First-principles data

With DFT-r2SCAN, we obtain for tetragonal molybdenum disilicide (I4/mmm) (C11b, tension ∥ [001], all other σ_ij = 0) an elastic modulus E in the small-strain limit of 507 GPa.